Computed values

* bare monoclinic HfO2(-111), Cl atom (bonded to 3 Hf of the surface) of the adsorbed product of the step HfCl3* → HfCl2* + Cl* (earlier: HfCl4 dissociates at its bond to Cl), coverage 0.76 per nm²: r2SCAN+rVV10 (remark: the product may have lower forms) shortest Cl–Hf_surf bond distance 2.65 Å, longest Cl–Hf bond length to the surface 2.97 Å, height z (z = 0 at the top heavy atom of the adsorbate-free surface) 0.7 Å